First-principles data

1. Hf4CN3 [C2/m], Zr substituting for Hf (next to 1 C and 5 N), 12.5% Zr: r2SCAN density of states within about 0.4 eV of the Fermi level 0.260 states/eV per atom
2. RhGe, slab cut parallel to the (001) plane, about 10 Å thick, with Sb for the outermost Ge: rSCAN calculated band gap 0.00 eV
3. Ga6P5As [P3m1], neutral Ga vacancy (site 6 of 6), 36-atom cell: PBEsol calculated widest gap near the Fermi level 0.517 eV, calculated gap between filled and empty levels 0.000 eV
4. vacancy-ordered double perovskite Cs2SnBr6(111) slab, 18.7 Å film: HSE06@PBE electron affinity 4.46 eV
5. rhombohedral In2TeSe [#160], 2D slab, 2 layers: r2SCAN+D3(BJ) cleavage energy 0.26 J/m²
6. orthorhombic FeCo4(001) slab [#71], 12.6 Å film: vdW-DF-cx work function 4.11 eV
7. monoclinic InAlO3 [#9]: MACE-MPA-0 (machine-learned potential) energy of formation -2.36 eV per atom
8. rhombohedral Li2TaSbO6(11-20) slab [#148], 5.2 Å film: HSE06@PBE calculated band gap 4.18 eV
9. orthorhombic Ta2CrSi6(001) slab [#21], 19.4 Å film: PBEsol (remark: doubtful) density of states within about 0.2 eV of the Fermi level 0.519 states/eV per atom
10. monoclinic Zr4CN3 [#12]: PBEsol density of states within about 0.4 eV of the Fermi level 0.282 states/eV per atom
11. rhombohedral In2CS(11-20) slab [#160], 5.8 Å film: PBE surface energy 0.80 J/m²
12. cubic CsAlO2 [#227], N replacing O, 1 in 16: HSE06+D3(BJ) calculated widest gap near the Fermi level 3.640 eV, calculated gap between filled and empty levels 1.355 eV, net spin moment of the cell 1 μB, largest spin moment on one atom 0.566 μB
13. RuB2-type OsB2, Mo replacing Os, 1 in 8: PBE density of states within about 0.4 eV of the Fermi level 0.197 states/eV per atom
14. tetragonal WTeCrMoO12 [#75]: HSE06 calculated band gap 1.32 eV
15. NaS [P31m], neutral H interstitial, 36-atom cell, S-rich: PBEsol defect formation energy 0.39 eV
16. orthorhombic ZrN [#71]: r2SCAN density of states within about 0.4 eV of the Fermi level 0.315 states/eV per atom
17. cubic MgAg2Al [#225]: PBE lattice constant a 6.520 Å
18. Si2CGe [R3m], neutral C vacancy, 28-atom cell, from the pure elements: MACE-MPA-0 (machine-learned potential) defect formation energy -0.97 eV
19. sphalerite ZnSe(110) slab, 10.0 Å film: HSE06@PBE ionization potential 6.34 eV [measured: ionisation energy 6.82 eV ((110) face, photothreshold)]
20. MoS2, Fe substituting for Mo in a sheet, 1 in 12: PBEsol calculated widest gap near the Fermi level 0.682 eV, calculated gap between filled and empty levels 0.000 eV
21. alpha-Tb(0001) slab, 5.6 Å film: LDA density of states within about 0.2 eV of the Fermi level 9.776 states/eV per atom, spin polarisation near the Fermi level -79.16 %, largest spin moment on one atom 5.919 μB
22. orthorhombic Pd2Al(010) slab [#62], 8.2 Å film: PBE density of states within about 0.2 eV of the Fermi level 0.470 states/eV per atom
23. Cd2SSe [P3m1], (11-20) surface, 4.2 Å film: PBEsol ionization potential 6.00 eV
24. 2H-SnS2 [P-3m1], sheet, 1 layer: LDA electron affinity 5.53 eV [measured: SnS2 (P-3m1): electron affinity 4.16 eV (single crystal, 300 K, slight surface contamination, possible band bending, XPS and IPES)]